RbPtTeO6 in P312
functional: r2SCAN
spin polarization of the current: -100 %